(100) surface of Si0.5Ge0.5 with each dimer capped by OH at silicon and H at germanium, the groups alternating sides along the row, surface O atom (bonded to Si, and to Zr of the adsorbate; level with the adsorbate-free surface's top heavy atom) beside reacted Zr(NMe2)4 (turned into C8H25N4Zr (with H from the slab, on O)), surface concentration Γ = 0.82 nm⁻²
functional: r2SCAN ΔSCF on r2SCAN+rVV10 geometries
remark: its lab check passed, but had no case like this; one random arrangement of the alloy; other products may be lower
O 1s BE (vs. E_vac of the adsorbate-free surface, one-point calibration to experiment): 534.64 eV

amorphous oxide of Ga and Zn in the atomic ratio 1:2, Ga atom (with a share of the trapped electrons; neighbours O at 1.89, 1.90 and 1.97 Å; nearest metal Zn at 2.47 Å; 3.17 Å from the defect) at interstitial H (charge -1; as a hydroxyl; nearest metals Zn at 2.5 Å, Ga at 2.5 Å, Zn at 2.6 Å, Zn at 2.7 Å and Zn at 3.0 Å)
functional: r2SCAN meta-GGA
remark: such values missed their lab check; a learned potential made the glass; metals trap two of the electrons, and in HSE06 such forms are almost never as stable as charge +1; includes a lasting rearrangement of the glass
⁷¹Ga quadrupole coupling constant (C_Q): -21.9 MHz
η (EFG): 0.40

surface-fluorinated monoclinic HfO2(-111) (F areal density 18.3 nm⁻²), one impact of a neutral 50 eV Kr atom, incident at 90° to the surface plane, undeflected path 1.14 Å from F and 1.30 Å from Hf, respectively 1.0 Å above and 0.5 Å below the highest host atom, depth positive below that atom, target temperature 0 K
functional: r2SCAN molecular dynamics
remark: one trajectory, not a mean
kinetic energy of the substrate at t = 1.2 fs: 0.00 eV
kinetic energy of the substrate at t = 7.3 fs: 0.00 eV
kinetic energy of the substrate at t = 13.4 fs: 0.05 eV
kinetic energy of the substrate at t = 19.6 fs: 1.39 eV
kinetic energy of the substrate at t = 26.4 fs: 7.24 eV
kinetic energy of the substrate at t = 34.1 fs: 6.78 eV

NbSi2 in P6222, No. 180, Mn at the Nb position, chemical potentials bounded by the elemental phases or spontaneous vacancy formation, competing compounds not considered
functional: optB86b-vdW on r2SCAN geometries
remark: not checked against measurements
Mn impurity formation energy in the Nb-rich limit, referenced to bulk Mn: 1.50 eV
Mn impurity formation energy in the Si-rich limit, referenced to bulk Mn: -0.10 eV

amorphous Ga-Zn oxide (Ga:Zn = 1:1), O atom (neighbours Ga at 1.79 Å (which has 4 O), Zn at 1.96 Å (4 O), Zn at 1.99 Å (4 O)), defect-free, quenched sample 4
functional: r2SCAN meta-GGA
remark: not checked against measurements; a learned potential made the glass
initial-state contribution to the O 1s binding energy shift from the average over O atoms in the defect-free film: -0.53 eV

4H-SiC in P63mc, No. 186, C on the Si site adjacent to a native C interstitial, 4H polytype, charge -1, spin 1/2, on the quasi-cubic site of Si, about Cs symmetry, nucleus: C with 3 C at 1.43 to 1.54 Å, part of the defect and with the most spin
functional: DD-PBE0 on HSE06 geometries
isotropic HFCC for ¹³C: 76.3 MHz
axial component b of the carbon-13 hyperfine tensor (A∥ = a + 2b): 58.0 MHz
N↑ − N↓ in the atom's Voronoi cell: 0.545 electrons

bare (100) face of TiN, C atom (in C4H12HfN2; bonded to 3 H and N; C-N 1.46 Å; one of 3 alike) of the adsorbed product of the step Hf(NMe2)3* → Hf(NMe2)2* + NMe2* (earlier: Hf(NMe2)4 dissociates at its bond to NMe2), surface concentration Γ = 0.86 nm⁻²
functional: PBEsol ΔSCF on r2SCAN+rVV10 geometries
remark: not checked against measurements; the program warned about the relaxation's electronic state; the product may have lower forms
core-level C 1s binding-energy shift (relative to C bonded to 3 H and N in gaseous Hf(NMe2)4, a mean over 8 such atoms, after adding the adsorbate-free surface's work function): -1.75 eV

silicon dangling bond back-bonded to three silicon atoms near the interface of HfO2 with Si(001), 0.7 Å into the Si from interface 2, the lower (001) face of Si against HfO2, total charge 0, reaction: Si-H + NH3 → Si-NH2 + H2
functional: RPBE
remark: one path at one site in one model; an end point may not be fully relaxed; not checked against measurements
ΔE_IS relative to a lone neutral passivated DB and NH3 gas: 0.32 eV

gaseous BMe3, name: trimethylborane
functional: binary-encounter-Bethe (BEB) theory on G0W0 levels//ωB97X-D3(BJ)
remark: not checked against measurements
total ionization cross section at an incident electron energy of 12 eV: 0.160 Å²
total ionization cross section at an incident electron energy of 15 eV: 1.15 Å²
total ionization cross section at an incident electron energy of 20 eV: 4.06 Å²
total ionization cross section at an incident electron energy of 30 eV: 8.11 Å²
total ionization cross section at an incident electron energy of 50 eV: 11.2 Å²
total ionization cross section at an incident electron energy of 70 eV: 11.8 Å²

a-InGaZnO (In:Ga:Zn = 2:1:3), O atom (bonded to 2 In and 2 Zn; 2.55 Å from the defect) at interstitial H (charge -1; as H on metal; nearest metals Ga at 1.6 Å, In at 1.9 Å, Zn at 2.7 Å, Zn at 3.0 Å and Ga at 3.2 Å)
functional: r2SCAN meta-GGA
remark: such values missed their lab check; a learned potential made the glass; usually not the lowest form at this charge
C_Q(¹⁷O): 2.42 MHz
η (EFG): 0.47

Zn adatom on free-standing monolayer 2H-MoS2
functional: dielectric-dependent range-separated hybrid r2SCAN
most stable charge state for E_F at midgap: 0.00 e
maximum stable charge state: 1 e
smallest stable q (signed): 0.00 e

a-InGaZnO (In:Ga:Zn = 3:2:1), O atom (bonded to 3 In and 1 Ga; 2.59 Å from the defect) at an O vacancy (charge +2; the missing O was bonded to 1 In, 2 Ga and 1 Zn; nearest metals In at 2.3 Å, Ga at 2.3 Å, Ga at 2.4 Å, Zn at 2.9 Å and Ga at 3.0 Å)
functional: r2SCAN meta-GGA
remark: such values missed their lab check; a learned potential made the glass
C_Q(¹⁷O): -2.13 MHz
η (EFG): 0.53

pristine Al(111) slab, band of the antisymmetric deformation of CH3 bonded to Si (6 modes per cell) at the reacting site after the step SiMe3(NMe2) → SiMe3* + NMe2*, cell area 1.1 nm²
functional: rev-vdW-DF2
remark: such values missed their lab check in r2SCAN+rVV10; the product may have lower forms
intensity-weighted mean harmonic frequency: 1401 cm-1

c-[CCCHCHCHCH]* + O* → c-[CCCCHCHCH]* + OH* on Rh(100)
functional: optB88-vdW//rev-vdW-DF2
remark: the same calculation in rev-vdW-DF2 missed its lab check
activation barrier with respect to the separately adsorbed reactants: 1.24 eV

amorphous InGaZnO4 with a low mass density of 4.75 g cm⁻³, O atom (neighbours Ga at 1.86 Å (which has 4 O), In at 2.11 Å (5 O), In at 2.14 Å (4 O)), melt-quench model no. 7, without defects, 1 eV smearing, energy calibration from the experimental ZnO peak position
functional: r2SCAN with half a core hole
remark: such values missed their lab check; a learned potential made the glass
onset energy of the oxygen K-edge NEXAFS spectrum at the 0.25 Mb level: 531.80 eV
centroid energy of the O K-edge absorption spectrum between 528 and 548 eV: 538.46 eV
O K-edge NEXAFS peak position (1st of 2): 534.7 eV
O K-edge XAS peak position (peak 2 of 2): 537.1 eV

rutile GeO2 (P42/mnm) with Sb on 6.25% of the Ge sites (2.2×10²¹ cm⁻³), periodic array of neutral dopants, at the undoped r2SCAN lattice, no spin-orbit coupling
functional: HSE06 on r2SCAN geometries
remark: this method missed its lab check
calculated energy gap change due to doping, between the band edges of host character: -0.260 eV